First-principles data

[r2SCAN] LaPS [Pnma], +3% uniaxial strain along [100], other dimensions held: hole conductivity effective mass (directional harmonic mean) = 2.610 m_0, strain-induced change in total energy = 8.369 meV/atom, uniaxial stress (+ tensile, − compressive) = 3.732 GPa
[PBEsol] Pd2SnS6 [C2/m], on the lattice of Pd2GeS6: hole conductivity effective mass (directional harmonic mean) = 0.866 m_0
[rVV10] C24H14N2O2Te2 [P21/c] (remark: doubtful): hole conductivity effective mass (directional harmonic mean) = 3.446 m_0
[BEEF-vdW] YTaO4 [Cmc21] (remark: doubtful): hole conductivity effective mass (directional harmonic mean) = 2.179 m_0